{"compound": "2H-MoSe2", "space_group": "P63/mmc", "system": "Si atom occupying a Se lattice site (SiSe)", "method": "hybrid DFT (HSE06)", "transition level above valence band (0/-1) [eV]": 0.65, "transition level below conduction band (0/-1) [eV]": 0.77}
{"compound": "CoZn13", "space_group": "C2/m", "system": "r2SCAN structure, axes c < b < a", "method": "LAK", "mean Fermi velocity [×10⁵ m/s]": 9.46}
{"compound": "gaseous SiClBr3", "system": "name: tribromochlorosilane", "method": "CCSD(T)//ωB97X-D3(BJ)", "remark": "not checked against measurements", "adiabatic electron affinity [eV]": 1.07, "anion vertical detachment energy [eV]": 2.78}
{"compound": "reaction Mo(EtCp)2* → Mo(cyclo[C(CH2CH2)CHCHCHCH])(EtCp)* + H* on Mo(110)", "method": "r2SCAN+rVV10//rev-vdW-DF2", "remark": "this method puts whole depositions too far uphill", "reaction energy (each species adsorbed separately) [eV]": -0.55}
{"compound": "sigma-11 coincidence site lattice boundary on (113) with symmetric tilt about [1-10] in fcc gold", "method": "DFT (r2SCAN)", "remark": "this method missed its lab check", "grain boundary energy [J/m²]": 0.129, "excess volume per area [Å]": 0.14}
{"compound": "amorphous MoO3, OH coverage 4.1 nm⁻² (native MoOx model)", "system": "reaction Hf(OiPr)4 → Hf(OiPr)3* + OiPr* (Hf(OiPr)4 = tetraisopropoxohafnium), A = 1.46 nm², P = 10 Pa", "method": "transition-state theory on optB88-vdW//r2SCAN+rVV10", "remark": "r2SCAN+rVV10 missed its lab check on sticking probabilities; from a constrained structure, not a true saddle; includes a rearrangement of the surface; one patch of a glass that a learned potential made; with estimated vibrations", "log10 of the rate constant of the reaction from the adsorbed state in s⁻¹ (250 °C)": 9.3}
{"compound": "half-Heusler NiZnSb", "system": "Fuchs–Sondheimer p = 0, no grain-boundary scattering, averaged over orientations", "method": "r2SCAN + spin-orbit coupling + a Boltzmann size-effect model", "remark": "not checked against measurements; its bulk resistivity comes from a calculation that missed its lab check", "thin-film resistivity at 295 K (5 nm thick) [μΩ cm]": 17.5, "thin-film resistivity at 295 K (10 nm thick) [μΩ cm]": 12.9, "thin-film resistivity at 295 K (20 nm thick) [μΩ cm]": 10.4, "thin-film resistivity at 295 K (50 nm thick) [μΩ cm]": 8.89}
{"compound": "RhCl(CO)2* + O* → RhCl(CO)* + CO2* on Rh(111) predosed to 6.0 O per nm²", "system": "surface cell area 1.01 nm²", "method": "r2SCAN+rVV10//rev-vdW-DF2", "remark": "the same calculation in rev-vdW-DF2 missed its lab check on clean surfaces' barriers; the layer rearranges into a higher form than its reference, and a lower one may exist; the barrier may be too low, as DFT didn't follow the whole path; the slab's lower magnetic state isn't used", "activation barrier from the separately adsorbed reactants [eV]": 1.36}
{"compound": "isolated system of one neutral magnesium atom and one neutral nickel atom", "system": "lowest state found, E(AB) − E(A) − E(B)", "method": "scalar-relativistic LDA", "remark": "not checked against measurements", "interaction energy (0.15 Å apart) [eV]": 11270.4, "interaction energy (0.2 Å apart) [eV]": 6437.5, "interaction energy (0.25 Å apart) [eV]": 4101.3, "interaction energy (0.3 Å apart) [eV]": 2698.5, "interaction energy (0.35 Å apart) [eV]": 1811.7, "interaction energy (0.4 Å apart) [eV]": 1255.6}
{"compound": "IrSi", "space_group": "Pnma", "system": "H diffusing interstitially, highest saddle point along the three-dimensional migration path, H adjacent to 1 Ir and 2 Si", "method": "DFT (r2SCAN)", "shortest H-Ir distance [Å]": 1.61, "shortest H-Si distance [Å]": 1.96, "distance of H from the nearest ideal Ir site [Å]": 1.54, "length of H's hop [Å]": 1.69}
{"compound": "low-density amorphous InGaZnO4 (5.24 g/cm³)", "system": "O atom (bonded to 1 In, 1 Ga and 1 Zn; 3.26 Å from the defect) at an O vacancy holding one H (charge +1; as H on metal; the missing O was bonded to 1 Ga and 2 Zn; nearest metals Ga at 1.9 Å, Zn at 2.1 Å, Zn at 2.2 Å, Zn at 3.0 Å and Ga at 3.0 Å)", "method": "DFT (r2SCAN)", "remark": "not checked against measurements; a learned potential made the glass; includes a lasting rearrangement of the glass; without the cell's charged background, about 0.2 eV higher per unit of positive charge; with the core hole its sign may differ", "initial-state O 1s binding-energy shift (relative to its element's mean in the defect-free film) [eV]": 0.00, "initial-state O 1s binding-energy shift (relative to the same atom without the defect) [eV]": 0.46}
{"compound": "bare Ru(0001) surface", "system": "reacted SiMe2Cl2 (split into C2H6ClSi (on Ru) and Cl (on Ru)), adsorption density 0.99 nm⁻²", "method": "r2SCAN on r2SCAN+rVV10 geometries", "remark": "other products may be lower", "work function with the adsorbate [eV]": 4.43}